Computed values

We ran PBEsol ΔSCF on HSE06+D3(BJ) geometries on a Hf atom (bonded to 7 O at 2.07 to 2.36 Å; 6.6 Å into the amorphous HfO2 from the interface) in a stack of a-HfO2/ML-WSe2 (remark: atoms' shifts narrowly missed their lab check; one small model of the interface; the frozen core made Hf's shifts 21% too large in test molecules) and found that its Hf 4f binding energy shift relative to the average inside the amorphous HfO2 is 0.20 eV, its Hf 4f BE shift due to initial-state effects, relative to the average BE inside the a-HfO2 layer is 0.22 eV and its Hf 4f binding-energy shift due to final-state effects (reference: average line inside the amorphous HfO2 film) is -0.02 eV.

We ran ωB97X-D3(BJ) on gaseous InH2Ph (name: dihydrido(phenyl)indium) and found that its zero-point energy correction is 2.802 eV.

We ran r²SCAN on near-interfacial H_i defect in an a-SiO2/a-InGaZnO4 stack (4.0 Å into the amorphous InGaZnO4 from interface 2, bonded to 1 O at charge +1, bonded to 1 Ga at charge -1, Fermi level at the VBM of amorphous InGaZnO4, against H2 molecules) (remark: one site in one model; not checked against measurements) and found that its E_form(q = -1) is 3.20 eV.

When an ordered monolayer of the alkyne C12H5F17 (Si-H* + R-C≡CH → Si-CH=CHR*, R = 1H,1H,2H,2H-perfluorodecyl) on Si(111) with every atop Si site capped by one H atom (2.23 molecules per nm², 2 per cell) is calculated with BEEF-vdW on rev-vdW-DF2 geometries (remark: not checked against measurements), the ΔE_rxn per molecule (vs uncoated surface + gas, negative if favourable) is -2.62 eV.

We ran RPBE//rev-vdW-DF2 on CHC(O)CF2O/Cu(111) (remark: the same calculation in rev-vdW-DF2 missed its lab check) and found that its formation energy (gas-phase reference states: CH4, H2O, HF, H2) is 8.03 eV.

When gaseous ZrF(OH)2 (name: fluorodihydroxozirconium) is calculated with ωB97X-D3(BJ), the r(Zr-F) is 1.932 angstrom, the Zr–O interatomic distance (central atom to ligand) is 1.927 angstrom, the angle between the Zr–F and Zr–O bonds is 119 degrees and the O–Zr–O angle is 122 degrees.

When one Kr atom in hydrogenated amorphous silicon carbon nitride (SiCN:H) with 21 at.% H (model composition Si46N32C26H28) (at one cell's lowest site, centred 2.54 Å from the nearest atom of the undisturbed glass, closest contact Kr to H 2.60 Å) is calculated with r2SCAN+rVV10 (remark: not checked against measurements; the glass is a bond-switching model), the E_sol (vs. free gas, < 0 if bound) is -0.34 eV and the ZPE correction to E_sol is 0.01 eV.

We ran PBE0-D3(BJ) on the gas-phase reaction Rh(allyl)(cod) + NH3 → Rh(NH2)(cod) + propene (cod: 1,5-cyclooctadiene) (remark: not checked against measurements; the saddle lies below the separated products; the barrier from the reactants' complex may be much higher) and found that its apparent enthalpy barrier of the single step at 298 K, relative to infinitely separated reactants is 62.9 kJ/mol and its entropy of activation at 298 K and 1 bar (elementary step, from separated reactants) is -157 J/(mol K).

When a C atom (bonded to 4 C; C-C 1.53 to 1.54 Å) of gaseous 2,2,6,6-tetramethyl-3,5-heptanedione (enol) (Hthd) (isolated molecule) is calculated with r2SCAN ΔSCF on r2SCAN+rVV10 geometries, the C 1s ionization potential (IP, relative to vacuum, aligned to one experimental line) is 290.72 eV, the XPS chemical shift of C 1s vs. C bonded to 4 H in CH4(g) is -0.12 eV, the C 1s BE shift, initial-state part (reference: C bonded to 4 H in gas-phase CH4) is 1.23 eV and the final-state relaxation contribution to the C 1s chemical shift from carbon bonded to 4 hydrogen atoms in the free CH4 molecule is -1.35 eV.

We ran PBEsol on the 180° domain wall on (11-20) in R3c LiTaO3 (the Y wall, at +2% biaxial strain across the polar axis) and found that its domain wall width 2ξ from a tanh fit is 2.9 angstrom.

We ran r2SCAN+rVV10 on the reaction Si-N + HF → Si-F + H-N of one molecule with one Si-N bond in Si2N2O (amorphous) (at one 1.76 Å bond picked for a low product, with the attacked Si bonded to 2 O and 2 N, and the leaving N to 3 Si at angles of 116° and 130° to the bond, before the molecule comes) (remark: a learned potential made the glass) and found that its net charge on the attacked Si by Bader partitioning is 3.20 e and its AIM charge on the departing nitrogen atom is -2.32 e.

We ran r2SCAN with semicore states on an O atom (bonded to 2 Ga and 1 Zn at 1.82 to 2.05 Å) in amorphous In-Ga-Zn oxide (In:Ga:Zn = 1:2:1) (defect-free, quenched sample 3) (remark: such values missed their lab check; a learned potential made the glass) and found that its nuclear quadrupole coupling constant C_Q of ¹⁷O is 4.85 MHz.

When one CO molecule in hydrogenated amorphous silicon carbonitride (SiCN:H) with 39% H (modelled as Si36N22C28H54) (at one cell's lowest site, centred 2.96 Å from the nearest atom of the undisturbed glass, closest contact C to H 2.66 Å) is calculated with PBE0-D3(BJ) on r2SCAN+rVV10 geometries (remark: not checked against measurements; the glass is a bond-switching model; for the intact gas, which may also react with the glass), the E_sol (vs. free gas, < 0 if bound) is -0.39 eV.

We ran HSE06 on r2SCAN geometries on an O atom (bonded to 3 In and 1 Zn at 2.07 to 2.34 Å) in amorphous phase of In-Ga-Zn-O with 10:1:1 cation stoichiometry (defect-free, quenched sample 3) (remark: such values missed their lab check; a learned potential made the glass; the sign means little, as η is near 1) and found that its nuclear quadrupole coupling constant C_Q of ¹⁷O is -1.58 MHz.

We ran binary-encounter-Bethe (BEB) theory on Hartree-Fock orbitals with an ωB97M-V threshold on gaseous W(NtBu)2(NMe2) (name: bis(tert-butylimido)(dimethylamido)tungsten) (remark: not checked against measurements; Hartree-Fock's electronic state may differ from DFT's) and found that its Maxwellian electron-impact ionization rate coefficient at Te = 2 eV is 1e-15 m³/s, its Maxwellian electron-impact ionization rate coefficient at Te = 3 eV is 7.3e-15 m³/s, its Maxwellian electron-impact ionization rate coefficient at Te = 5 eV is 4.6e-14 m³/s and its Maxwellian electron-impact ionization rate coefficient at Te = 10 eV is 2.5e-13 m³/s.

We ran ωB97M-V//ωB97X-D3(BJ) on gaseous AlCl2(NEt2) (name: dichloro(diethylamido)aluminium) and found that its VIE is 8.64 eV.